Crystal, System, Functional, Remark, Result
"EtOH adsorbed on θ-TaN(0001), with a full layer of NH in the places of the next N", molecularly adsorbed at 1.12 per nm², r²SCAN+rVV10, not checked against measurements; an idealized termination, adsorption energy (negative if bound) -0.48 eV
Ti(OiPr)4 adsorbed on bare Ru(0001), molecularly adsorbed at 0.63 per nm², vdW-DF2, the same calculation in r2SCAN+rVV10 missed its lab check, adsorption energy (negative if bound) -1.73 eV
"H2S on GaN(10-10) with OH on all top Ga sites and H on all top N sites, one per site", molecularly adsorbed at 1.01 per nm², RPBE-D3//r²SCAN+rVV10, not checked against measurements, adsorption energy (negative if bound) -0.41 eV
"CHF3 adsorbed on hydroxylated monoclinic HfO2(-111), with 2.3 terminal OH, 2.3 bridging OH and 2.3 H2O per nm²", molecularly adsorbed at 0.76 per nm², ωB97M-V//r²SCAN+rVV10, not checked against measurements, adsorption energy (negative if bound) -0.58 eV
"amorphous Al2O3 bearing 7.2 OH per nm², with adsorbed InCl3", molecularly adsorbed at 0.90 per nm², ωB97M-V//r²SCAN+rVV10, "not checked against measurements; one small patch, and a learned potential made the glass; counts from the monomer, though the vapour can be largely dimers; the surface is metastable, as it has a lower form; a bond of the surface opens", adsorption energy (negative if bound) -2.47 eV
Mo(C6H6)2 adsorbate on the (101) surface of α-cristobalite SiO2 bearing 2.4 Me3SiO– and 2.4 OH groups per nm², molecularly adsorbed at 0.61 per nm², r²SCAN+rVV10, not checked against measurements; one of several forms of this termination, adsorption energy (negative if bound) -0.53 eV
SiH3Cl adsorbed on Si-terminated C54-TiSi2(111), -, RPBE//rev-vdW-DF2, "the same calculation in rev-vdW-DF2 missed its lab check; a pose with a barely broken bond is lower; some starts fell apart, so it may be short-lived", "adsorption energy (negative if bound) 0.14 eV; formation energy (against SiH4(g), HCl(g) and H2(g)) -0.54 eV"
CH3/Ir(111), -, optB88-vdW//rev-vdW-DF2, the same calculation in rev-vdW-DF2 missed its lab check, adsorption energy (negative if bound) -2.19 eV; formation energy (against CH4(g) and H2(g)) 0.22 eV
"Si2H6 on an unpassivated Si0.5Ge0.5(100) film surface, buckled dimers, primitive (2×2) reconstruction", molecularly adsorbed at 0.82 per nm², ωB97M-V//r²SCAN+rVV10, "the same calculation in r2SCAN+rVV10 missed its lab check; one random arrangement of the alloy; at best metastable, as a reacted form is lower in r2SCAN+rVV10", adsorption energy (negative if bound) -0.75 eV
Hf(NMe2)4 adsorbed on a free monolayer of WSe2, molecularly adsorbed at 0.66 per nm², RPBE-D3//r²SCAN+rVV10, not checked against measurements, adsorption energy (negative if bound) -0.89 eV
"InMe3 adsorbed on hydroxylated monoclinic ZrO2(-111), with 4.5 bridging OH per nm²", "coverage 0.75 per nm², intact", HSE06-D3//r²SCAN+rVV10, not checked against measurements; a bond of the surface opens, adsorption energy (negative if bound) -1.53 eV
Ru(CO)4 adsorbed on the C2H5-precovered Al-terminated RuAl(100) surface (3.7 C2H5/nm²), 1.07 nm² of surface per periodic cell, RPBE//rev-vdW-DF2, the same calculation in rev-vdW-DF2 missed its lab check on clean surfaces; it may split as it lands, adsorption energy (negative if bound) -0.11 eV; change in adsorption energy from the clean surface (positive if weaker) 1.86 eV
Al(C2H5)2I adsorbed on Al3Sc(111) exposing both Al and Sc atoms, -, optB88-vdW//rev-vdW-DF2, "the same calculation in rev-vdW-DF2 missed its lab check; an adsorbate has partly split; some starts fell apart, so it may be short-lived", "adsorption energy (negative if bound) -2.03 eV; formation energy (against Al(s), CH4(g), HI(g) and H2(g)) -0.41 eV"
AlH(N(CH3)2)2 adsorbed on Al-terminated Al3Ti(110), -, RPBE//rev-vdW-DF2, the same calculation in rev-vdW-DF2 missed its lab check, "adsorption energy (negative if bound) -1.51 eV; formation energy (against Al(s), CH4(g), NH3(g) and H2(g)) 3.05 eV"
HCl adsorbed on Si-terminated tetragonal MoSi2(112) precovered with 4.8 Si per nm², 1.24 nm² cell, rev-vdW-DF2, this method missed its lab check on clean surfaces, adsorption energy (negative if bound) -0.35 eV; change in adsorption energy from the clean surface (positive if weaker) -0.08 eV
thiophene adsorbed on bare Cu(111), molecularly adsorbed at 1.14 per nm², r²SCAN+rVV10, this method missed its lab check, adsorption energy (negative if bound) -0.83 eV
AlClF2 adsorbed on RhAl(110) exposing both Al and Rh atoms, -, RPBE//rev-vdW-DF2, "the same calculation in rev-vdW-DF2 missed its lab check; some starts fell apart, so it may be short-lived", "adsorption energy (negative if bound) -1.20 eV; formation energy (against Al(s), HCl(g), HF(g) and H2(g)) -4.51 eV"
Al(C2H5)2Cl on the γ-TiAl(110) surface terminated by Al, -, optB88-vdW//rev-vdW-DF2, "the same calculation in rev-vdW-DF2 missed its lab check; some starts fell apart, so it may be short-lived", "adsorption energy (negative if bound) -1.49 eV; formation energy (against Al(s), CH4(g), HCl(g) and H2(g)) 0.01 eV"
N2 adsorbed on freestanding monolayer h-BN, molecularly adsorbed at 0.74 per nm², ωB97M-V//r²SCAN+rVV10, not checked against measurements, adsorption energy (negative if bound) -0.12 eV
H2S adsorbed on graphite(0001), molecularly adsorbed at 0.77 per nm², RPBE-D3//r²SCAN+rVV10, not checked against measurements, adsorption energy (negative if bound) -0.19 eV
"adsorbed N2 on an isolated S-deficient MoS2 monolayer, one out of every 16 upper-face S atoms being absent", molecularly adsorbed at 0.72 per nm², RPBE-D3//r²SCAN+rVV10, not checked against measurements, adsorption energy (negative if bound) -0.16 eV
HfCl4 adsorbed on bare Pd(111), "coverage 0.95 per nm², intact", vdW-DF2, the same calculation in r2SCAN+rVV10 missed its lab check, adsorption energy (negative if bound) -0.82 eV
"atomic O adsorbed on GaAs(100)-(2×2), ending in As-S pairs", coverage of 0.78 nm⁻², HSE06-D3//r²SCAN+rVV10, not checked against measurements; a bond of the surface opens, adsorption energy (negative if bound) -4.74 eV; adsorption energy (against half a free O2 molecule) -2.02 eV
"AlMe2Cl adsorbed on hydroxylated bixbyite In2O3(111), with 3.4 bridging OH per nm²", "coverage 0.56 per nm², intact", RPA@PBEsol//r²SCAN+rVV10, "not checked against measurements; counts from the monomer, though the vapour can be largely dimers; at best metastable, as a reacted form is lower in r2SCAN+rVV10", adsorption energy (negative if bound) -2.38 eV
CoCp2 adsorbed on β-Si3N4(0001) with 6.0 F and 6.0 NH per nm², molecularly adsorbed at 0.67 per nm², r²SCAN+rVV10, not checked against measurements, adsorption energy (negative if bound) -0.53 eV
"CH4 adsorbed on Si(100)-(2×1) with one NH2 and one H per dimer, all NH2 on the same side of the row", molecularly adsorbed at 0.85 per nm², HSE06-D3//r²SCAN+rVV10, not checked against measurements, adsorption energy (negative if bound) -0.15 eV
HfCp(NMe2)3 adsorbed on bare monoclinic WO3(001), molecularly adsorbed at 0.92 per nm², RPBE-D3//r²SCAN+rVV10, "not checked against measurements; the gap nearly closes, so it's sensitive to the cell and method", adsorption energy (negative if bound) -1.83 eV
PH3 on clean MgO(100), molecularly adsorbed at 0.71 per nm², RPBE-D3//r²SCAN+rVV10, not checked against measurements, adsorption energy (negative if bound) -0.37 eV
Mo(CH2CHCH2)Cp(CO)2 adsorbed on Mo(110) precovered with 4.6 H per nm², 1.75 nm² of surface per periodic cell, rev-vdW-DF2, this method missed its lab check on clean surfaces; a bond is so stretched that an adsorbate may be little more than its pieces; an adsorbed state may be short-lived, adsorption energy (negative if bound) -5.10 eV
chd adsorbed on Si-terminated Mo3Si(110), "chd: 1,3-cyclohexadiene", optB88-vdW//rev-vdW-DF2, the same calculation in rev-vdW-DF2 missed its lab check, adsorption energy (negative if bound) -1.40 eV; formation energy (against CH4(g) and H2(g)) 5.10 eV
cyclo[CH2CH2CH2CH2CH2CH2CH2CH2]* on Si-terminated PtSi(011) (lattice axes b < a < c), -, r²SCAN+rVV10//rev-vdW-DF2, the same calculation in rev-vdW-DF2 missed its lab check, adsorption energy (negative if bound) -0.65 eV; formation energy (against CH4(g) and H2(g)) 5.53 eV
"Pt(MeCp)Me3 adsorbed on fluorinated β-Ga2O3(010), with 2.9 terminal F and 8.7 bridging F per nm²", "coverage 0.73 per nm², intact", ωB97M-V//r²SCAN+rVV10, "not checked against measurements; the surface is metastable, as it has a lower form; a bond of the surface opens", adsorption energy (negative if bound) -1.33 eV